With hybrid DFT (HSE06), we obtain for Ag1 Ba2 Sb4 Zn3 (space group P-4m2, No. 115) a stiffness matrix element C44 of 29.94 GPa and a ν (Hill average) of 0.332.

With PET-OMat-S (machine-learned potential), we obtain for Cr1 Mn2 Pt1 (space group P4/mmm, No. 123) a stiffness matrix element C44 of 135.2 GPa and a ν (Hill average) of 0.158.

Calculations on Ni2 Pd1 Ti3 (space group P4/mmm, No. 123) with EAM (force field) (remark: doubtful: it relaxed to a cell whose proportions differ from the given one's by over 8%) yield a stiffness matrix element C44 of 85.57 GPa, a ν (Hill average) of 0.373, a longitudinal acoustic velocity (polycrystalline average) of 5.123 km/s, an isotropic aggregate V_S of 2.304 km/s and an elastic Debye temperature θ_D of 313.6 K.

With PET-OMAD-S (machine-learned potential), we obtain for Ca4 Ge1 Se5 (space group I4, No. 79) a stiffness matrix element C44 of 21.39 GPa, a ν (Hill average) of 0.234, a longitudinal acoustic velocity (polycrystalline average) of 4.595 km/s, an isotropic aggregate V_S of 2.709 km/s and an elastic Debye temperature θ_D of 306.5 K.